First-principles data

* hydroxylated monoclinic ZrO2(-111), with 4.5 bridging OH per nm², Ga atom (bonded to 3 C, and to O of the surface) of intact adsorbed GaEt3, coverage 0.75 per nm²: r2SCAN+rVV10 (remark: a bond of the surface opens) minimum Ga–C bond length 1.98 angstrom, longest Ga-C bond distance 2.03 angstrom, adsorbate–substrate bond distance d(Ga–O) 2.02 angstrom, height above the topmost non-hydrogen atom of the adsorbate-free surface 1.9 angstrom